When the LaPtRhGe2 (1 0 0) surface (space group P4/nmm) (6.4 Å thick) is calculated with HSE, the work function is 3.97 eV.
When Ti6CN2 (space group P42/mnm) is calculated with r²SCAN, the lattice constant a is 4.958 Å, the lattice constant c is 9.180 Å, the density is 4.816 g/cm³, the mean distance to the nearest neighbour is 2.078 Å and the shortest distance between two atoms is 2.076 Å.
We ran PET-OMat-S (machine-learned potential) on ScTlGeCl6 (space group P312) and found that its elastic constant C44 is 5.83 GPa, its Poisson's ratio (Hill average) is 0.347, its longitudinal speed of sound in a polycrystal is 2.739 km/s, its transverse speed of sound in a polycrystal is 1.325 km/s and its elastic Debye temperature is 140.5 K.
When the (11-20) surface of CaZrP2 (space group R3m) (3.8 Å film) is calculated with LDA, the ionization energy is 4.73 eV.
When the (100) surface of SnGe7C2 (space group I-4m2) (3.7 Å film) is calculated with r²SCAN, the theoretical band gap is 0.00 eV.
When the Fe3In (10-10) surface (space group P63/mmc) (9.3 Å thick) is calculated with WC, the density of states within about 0.2 eV of the Fermi level is 0.932 states/eV per atom, the spin polarisation near the Fermi level is -39.40 % and the largest spin moment on one atom is 2.498 μB.
When PtZn5Co3 (space group Imm2) is calculated with PET-OMat-S (machine-learned potential), the energy of formation is -0.07 eV/atom.
We ran r²SCAN on MnFe2Ni2 (space group P4/mmm) and found that its density of states within about 0.4 eV of the Fermi level is 0.622 states/eV per atom, its spin polarisation near the Fermi level is -51.50 % and its largest spin moment on one atom is 3.681 μB.
We ran GGA-PBEsol on a Si-for-Ru substitution (SiRu) in orthorhombic RuB2 (Si doping level: 6.25%) and found that its density of states within about 0.4 eV of the Fermi level is 0.261 states/eV per atom.
We ran MACE-MPA-0 (machine-learned potential) on the Ru4CoAl5 (1 1 0) surface (space group P4/mmm) (8.3 Å thick) and found that its surface energy is 2.22 J/m2.
When a neutral Sc vacancy in ScSbO4 (space group I41md) (24-atom cell) is calculated with GGA-PBEsol, the net spin moment of the cell is 2.977 μB and the largest spin moment on one atom is 0.657 μB.
When the Ta2MoFe (1 1 0) surface (space group Fm-3m) (4.4 Å thick) is calculated with GGA-PBEsol, the density of states within about 0.2 eV of the Fermi level is 1.082 states/eV per atom.
We ran GGA-PBEsol on a neutral Ti monovacancy (VTi) (site 1 of 3) in Ti6TaAlC4 (space group P-6m2) (supercell size: 48 atoms, reference: pure elements) and found that its defect formation energy is 5.86 eV.
We ran HSE12+SOC on a sheet of Pb4O2SBr2 (space group C2/m) (2 layers) and found that its ionization energy is 6.08 eV.
We ran HSE on the (11-20) surface of Ti4NiGaN2 (space group P-6m2) (7.4 Å film) and found that its theoretical band gap is 0.00 eV.
When a neutral Ba monovacancy (VBa) (4-fold site) in Ba3AuGa (space group Fmmm) (30 atoms per supercell) is calculated with GGA-PBEsol, the density of states within about 0.4 eV of the Fermi level is 0.824 states/eV per atom.